ZnAgCaSi₂ (F222, no. 22), F222-type ordering by r2SCAN meta-GGA => density of states within about 0.4 eV of the Fermi level 0.195 states/eV per atom, energy relative to the I-4m2 order -1.894 meV/atom
Cu₂LuSi (Cmcm, no. 63), keeping the YCu₂Si lattice by DFT (PBEsol) => density of states within about 0.2 eV of the Fermi level 0.427 states/eV per atom
Na₂CsP (R3m, no. 160) by rSCAN => theoretical band gap 0.31 eV
AlTi₄N₄ (I4/m, no. 87) by DFT (PBEsol) => bulk modulus 236 GPa
Te₂Se (R3m, no. 160), +2.4% equibiaxial strain in (0001) by rev-vdW-DF2 => volume 31.4 Å³/atom
Sc₃Zn₅ (Cmmm, no. 65) by DFT (PBEsol) => density of states within about 0.2 eV of the Fermi level 0.496 states/eV per atom, shear modulus (Hill average) 41.84 GPa, Young's modulus (Hill average) 107.6 GPa, Poisson's ratio (Hill average) 0.286, longitudinal speed of sound in a polycrystal 4.970 km/s, transverse speed of sound in a polycrystal 2.719 km/s
C₄H₈N₂S₂ (C2/c, no. 15), pressure: 4 GPa by HSE06+D3 => longest distance from S to its first shell of neighbours 1.831 Å, change in volume -17.37 %
AlGa₆Sb₃As₄ (Imm2, no. 44) by PET-MAD-S 1.6 (machine-learned potential) (remark: without LO-TO splitting) => top optical phonon 364 cm-1